Compound & Method & Remark & Binding energy per unit area [meV/Å²] & Interlayer distance d [Å] & Interface dipole [eV] \\
\hline
BiTeI on WSi2N4 & r²SCAN+rVV10 & - & 14.3 & 3.51 & 0.0834 \\
2D heterostructure PtSe$_{2}$/GaS & r²SCAN+rVV10 & - & 13.2 & 3.51 & 0.0802 \\
2D heterostructure Ca(OH)$_{2}$/PbI$_{2}$ & r²SCAN+rVV10 & - & 9.06 & 2.55 & -0.0648 \\
PbO on TiNBr & r²SCAN+rVV10 & unreliable, as it has next to no gap & 10.8 & 3.67 & -0.922 \\
2D heterostructure YOI/MoTe$_{2}$ & r²SCAN+rVV10 & - & 13.1 & 3.90 & -0.107 \\
2D heterostructure WTe$_{2}$/WSeTe & r²SCAN+rVV10 & - & 17.4 & 3.92 & 0.0364 \\
2D heterostructure ZrSeS/MoSeS & r²SCAN+rVV10 & - & 15.3 & 3.38 & 0.0115 \\
MoSeTe on WSTe & r²SCAN+rVV10 & - & 17.8 & 3.99 & 0.0289 \\
2D heterostructure SnSe/SnS & r²SCAN+rVV10 & - & 22.4 & 3.24 & 0.0250 \\
2D heterostructure CdI$_{2}$/Mo$_{0.75}$W$_{0.25}$Te$_{2}$ & r²SCAN+rVV10 & - & 12.5 & 3.89 & -0.0528 \\
2D heterostructure MoTeS/Mo$_{0.25}$W$_{0.75}$S$_{2}$ & r²SCAN+rVV10 & - & 17.9 & 3.36 & 0.0686 \\
2D heterostructure BiOCl/SbI$_{3}$ & r²SCAN+rVV10 & - & 10.1 & 3.52 & -0.00476 \\
2D heterostructure GeBi$_{2}$Te$_{4}$/MoSi$_{2}$N$_{4}$ & r²SCAN+rVV10 & - & 16.3 & 3.55 & 0.134 \\
2D heterostructure YOI/MgPSe$_{3}$ & r²SCAN+rVV10 & - & 11.0 & 3.82 & -0.0214 \\
2D heterostructure MgI$_{2}$/ZrNI & r²SCAN+rVV10 & - & 11.4 & 3.84 & -0.0249 \\
MoSe2 on WTeS & r²SCAN+rVV10 & - & 17.6 & 3.43 & -0.0427 \\